DFT results

r²SCAN run on BaAg2CrS4 (barium silver chromium sulfide) (No. 121) finished: largest sphere-integrated spin magnetic moment = 1.85 μ_B